Calculated properties

Rh in place of one Ru atom 4.4 Å below the Ru(10-11) surface; BEEF-vdW on rescaled rev-vdW-DF2 geometries (remark: the same calculation in rev-vdW-DF2 missed its lab check on pure metals); substitutional energy of Rh at the Ru site (μ_Rh and μ_Ru from the pure solids): -0.01 eV
breakdown of CHCHCCH already adsorbed on iridium (100) into C2H2* and CHC*; RPBE//rev-vdW-DF2 (remark: not checked against measurements); ΔE of reaction with adsorbates at infinite separation: -0.29 eV
In/Sb co-substituted rutile TiO2 (1 In and 1 Sb per 16 f.u., each replacing one Ti), stress-free P1 phase, most stable arrangement tested, ideal rutile frame with a ≤ b, single-domain state at fixed strain and 0 K; r2SCAN+rVV10 with PBEsol's Born charges and ε∞ (remark: this method missed its lab check; the rutile cell can't hold a distortion that may lower it; functionals disagree over twofold along one direction; functionals disagree on whether it's polar; the cell is polar, so this may be a frozen ferroelectric's response; undoped rutile TiO2 comes out much too soft); mean zero-frequency dielectric permittivity ε(0): 320; static relative permittivity along the a axis: 230; static permittivity ε_b: 241; total (ionic + electronic) dielectric constant in the c direction: 488
B diffusion along the Σ17 (530)[001] symmetric tilt grain boundary in bcc Mo; GGA-PBEsol (remark: the same calculation in r2SCAN missed its lab check); energy penalty for substitutional occupancy by B relative to its most stable state there: 1.59 eV; energy penalty for interstitial occupancy by B relative to its most stable state there: 0.00 eV
aqueous conversion of [Cd(CH2N5)(OH)(H2O)4] (distorted octahedral, singlet, ligand bound by 1 ring N) to [Cd(CH2N5)(OH)(H2O)2] (tetrahedral, singlet, ligand bound by 1 ring N), balanced by liquid water; ligand, in any protonation state: 5-aminotetrazolate; PBE0-D3(BJ)/SMD//B3LYP-D4 with no outer waters (remark: not checked against measurements); ΔG°(25 °C): -2.9 kJ/mol
wurtzite AlN in P63mc, Mg on Al's site next to Ti on Al's site, charge -1, spin 1/2, about Cs symmetry, nucleus: Mg with 4 N at 2.01 to 2.07 Å, part of the defect, 3.0 Å from the atom with the most spin; HSE; ²⁵Mg nuclear quadrupole coupling constant: 6.02 MHz; electric field gradient asymmetry parameter: 0.32; spin-up minus spin-down electron count in the atom's Voronoi cell: 0.003 electrons
the gas-phase protolysis Pt(CH3)2(CO)2 + HI → Pt(CH3)I(CO)2 + CH4; transition-state theory with Eckart tunneling on ωB97M-V//ωB97X-D3(BJ) (remark: this method missed its lab check on rates); log10 of the high-pressure-limit rate constant (cm³ molecule⁻¹ s⁻¹) at 100 °C: -22.8; log10 of the high-pressure-limit rate constant (cm³ molecule⁻¹ s⁻¹) at 200 °C: -20.9; log10 of the high-pressure-limit rate constant (cm³ molecule⁻¹ s⁻¹) at 300 °C: -19.6; log10 of the high-pressure-limit rate constant (cm³ molecule⁻¹ s⁻¹) at 400 °C: -18.7
InMe3 adsorbed on bare 4H-SiC(11-20), molecular adsorbate, areal density 0.93 nm⁻²; ωB97M-V//r2SCAN+rVV10 (remark: the same calculation in r2SCAN+rVV10 missed its lab check; partly dissociated, with a bond stretched by over 18%; at best metastable, as a reacted form is lower in r2SCAN+rVV10); E_ads (negative for stable adsorption): -2.97 eV
single Ti atom adsorbed on W(110) at a biaxial strain of −1.5%; transition-state theory on r2SCAN+rVV10 (remark: not checked against measurements); Γ_hop per path in the easiest direction at 25 °C: 33000 s⁻¹; Γ_hop per path in the easiest direction at 100 °C: 1.3e+06 s⁻¹; Γ_hop per path in the easiest direction at 250 °C: 8.8e+07 s⁻¹; Γ_hop per path in the easiest direction at 400 °C: 9.1e+08 s⁻¹
initially bare Si0.5Ge0.5(100)-p(2×2) with buckled dimers after adsorption of 13.1 F per nm², removal of one surface atom as GeF4(g), simulation cell with a 1.23 nm² cross-section parallel to the surface; r2SCAN+rVV10 (remark: not checked against measurements; a rebuilt layer, which a real surface needn't reach; an upper bound; one random arrangement of the alloy); minimum removal energy over the sites sampled, any ligands coming from the surface: 6.12 eV
TS1 for F⁻ cleaving the Si-N bond of Si(NH2)2(OH)-NHSiH3, a Si3N4 cluster model, in water, 4 further explicit waters, etchant at 1 mol/L, associative path; at this point: Si-F forms; ωB97M-V/SMD//B3LYP-D4; WBI of the Si–N bond to the leaving group: 0.75; IAO-derived charge of the silicon center: 1.79 e; leaving-nitrogen IAO charge: -1.19 e; forming-bond Si–F Wiberg index: 0.14
α-cristobalite SiO2(101) surface with 4.9 single silanol groups per nm², band of the O-H stretch of OH bonded to Si (one mode per cell) at the reacting site before the step O-SiMe3* + SiH(NMe2)3 → O-SiH(NMe2)2* + SiMe3(NMe2) (earlier: SiMe3(NMe2) binds at O-H and loses NMe2 as HNMe2), cell covering 1.6 square nanometres; rev-vdW-DF2 (remark: not checked against measurements); IR intensity per cell from the dynamic dipole normal to the surface: 27 km/mol
pseudomorphic Si0.5Ge0.5/Si(001), Ge atom (bonded to 4 Si at 2.38 to 2.40 Å; 2.6 Å from the defect's centre; 7.7 Å into the Si0.5Ge0.5 from the other interface) at interstitial H (charge -1; 7.5 Å into the Si0.5Ge0.5 from the interface) in a stack; r2SCAN ΔSCF on HSE06 geometries (remark: atoms' shifts narrowly missed their lab check; one small model of the interface); shift in the germanium 2p core-electron binding energy from its mean inside the pristine Si0.5Ge0.5: -0.32 eV
hexagonal GaN, P–Mn complex (P_N–Mn_Ga), charge +2, spin 1, about C3v symmetry, nucleus: Ga with 4 N at 1.94 to 1.98 Å, 4.82 Å from the atom with the most spin; HSE; ⁶⁹Ga nuclear quadrupole coupling eQV_zz/h: 12.8 MHz; electric field gradient asymmetry parameter: 0.00; spin-up minus spin-down electron count in the atom's Voronoi cell: 0.001 electrons; p-orbital spin population in the atom's PAW sphere: 0.001 electrons
gaseous Mg(OiPr)2⁻, doublet, anion of: diisopropoxomagnesium; ωB97X-D3(BJ); zero-point energy: 5.291 eV
α-phase Al2O3(0001) surface after hydroxylation, with an areal density of bridging OH of 15.3 nm⁻², reaction O-H* + O-ZrCl3* → (O)2ZrCl2* + HCl (later ligand exchange; following O-H* + ZrCl4 → O-ZrCl3* + HCl; the grafted Zr is bonded to one O and two OH of the surface), cell cross-section 1.37 nm² parallel to the surface; RPBE//r2SCAN+rVV10 (remark: not checked against measurements); energy change of reaction to the separated products at the most favorable site identified: 0.99 eV
aqueous cleavage of the Si-O bond of Si(OH)3-OAs(OH)2 (a cluster model of arsenic-doped oxide) by HF with H3PO4, 1 M pre-complexed etchant, +3 explicit H2O, associative route; PBE0-D3(BJ)/SMD//B3LYP-D4 (remark: this method missed its lab check); free energy of the pre-reaction complex with respect to the isolated reactants at 25 °C: 3.3 kJ/mol; Gibbs free energy difference ΔG at 25 °C of transition state 1 (Si-F formation accompanied by H transfer) with respect to the sum of the isolated reactants: 47.3 kJ/mol; G(first intermediate, adduct) − G(separated reactants) at 25 °C: 19.0 kJ/mol; G(TS2) − G(separated reactants) for H transfer at 25 °C: 20.2 kJ/mol; Gibbs free energy of the second intermediate (adduct) relative to the separated reactants at 25 °C: 22.6 kJ/mol; G(TS3, Si-O breaking) − ΣG(isolated reactants) at 25 °C: 33.5 kJ/mol
acid-promoted Si-C bond cleavage of SiF3-C2H5 by H3O⁺ in aqueous solution, a cluster model for as-deposited and plasma-treated low-k dielectrics, extra explicit waters: 3, etchant: 1 M, mechanism: associative; PBE0-D3(BJ)/SMD//B3LYP-D4 (remark: this method missed its lab check; probably too high, as the hydronium must stay beside the bond); free energy of the pre-reaction complex with respect to the isolated reactants at 25 °C: 35.1 kJ/mol; ΔG(separated reactants → intermediate adduct) at 25 °C: 70.5 kJ/mol; Gibbs energy of the second transition state relative to the separated reactants (Si-O forms, Si-C breaks and 3 H transfers, 25 °C): 175.8 kJ/mol; ΔG(separated reactants → product complex) at 25 °C: -28.5 kJ/mol
amorphous oxide of Ga and Zn in the atomic ratio 1:5, Zn atom (bonded to 4 O and 1 H; to 4 O without the defect; 1.76 Å from the defect) at an O vacancy with one H 2.3 Å away (charge -1; as H on metal; the missing O was bonded to 2 Ga and 1 Zn; the metals nearest to the vacant site are Ga at 1.6 Å, Ga at 1.8 Å, Zn at 2.5 Å, Zn at 2.9 Å and Zn at 3.3 Å); r²SCAN (remark: such values missed their lab check; a learned potential made the glass; metals trap two of the electrons, and in HSE06 such forms are almost never as stable as charge +1; the sign means little, as η is near 1); ⁶⁷Zn C_Q: 15.3 MHz; quadrupolar asymmetry parameter η_Q: 0.96
c-Si, S–Pt complex (S_Si–Pt_Si), charge -1, spin 1/2, about Cs symmetry, nucleus: Si with 1 Pt at 2.35 Å and 3 Si at 2.35 to 2.37 Å, 2.35 Å from the atom with the most spin, mean of 2 alike; r2SCAN on HSE06 geometries (remark: this charge is never the stable one); spin-up minus spin-down electron count in the atom's Voronoi cell: 0.139 electrons
chlorinated m-HfO2(-111) with 9.2 Cl/nm², reaction Hf* + 4 Cl* + 4 CF3COOH(g) → Hf vacancy + Hf(CF3COO)4(g) + 4 HCl(g) at a top Hf atom (originally bonded to 4 O and 3 Cl), simulation cell with a 1.31 nm² cross-section parallel to the surface; ωB97M-V//r2SCAN+rVV10 (remark: r2SCAN+rVV10 missed its lab check on which materials etch; includes the strain of a crowded layer; may include a rearrangement of the surface); total reaction energy per atom removed: 1.54 eV
the reaction H2* + I* → HI* + H* on Al-terminated Al3Ta(110) precovered with 6.5 I per nm², 1.4 nm² cell; optB88-vdW//rev-vdW-DF2 (remark: the same calculation in rev-vdW-DF2 missed its lab check on clean surfaces' barriers; the layer has a lower arrangement that the search missed; the layer rearranges into a higher form than its reference, and a lower one may exist; only an estimate, as no saddle converged); change in transition-state energy from the clean surface, with both energies relative to the gas: 0.98 eV
amorphous mixed oxide of indium, gallium and zinc in the atomic proportions 1:2:1, O atom (bonded to 1 In, 2 Ga and 1 Zn at 1.89 to 2.35 Å), quenched, defect-free, sample ID 8; LAK on r2SCAN geometries (remark: such values missed their lab check; a learned potential made the glass); C_Q(¹⁷O): 3.21 MHz
Ni3Si in Pm-3m, vacancy-assisted Be migration, on the Ni sublattice, in a pair with one Ni vacancy; optB86b-vdW on r2SCAN geometries (remark: the same calculation in r2SCAN missed its lab check; an upper bound); extrinsic diffusion activation energy (fixed vacancy concentration): 0.92 eV